1. wurtzite GaN (P63mc), Cd on Ga's site next to Mn on Ga's site, charge +1, spin 1, about Cs symmetry, nucleus: Ga with 4 N at 1.92 to 2.02 Å, 3.19 Å from the atom with the most spin, mean of 2 alike: HSE06 ⁶⁹Ga nuclear quadrupole coupling eQV_zz/h 23.6 MHz, η_Q 0.20, net spin within the atom's Voronoi cell 0.008 electrons, spin-up minus spin-down s occupation in the atom's PAW sphere 0.003 electrons, net p-electron spin within the atom's projector augmented-wave sphere 0.006 electrons